La3Mg2Ga (space group P-3m1) by r2SCAN => bulk modulus B 40 GPa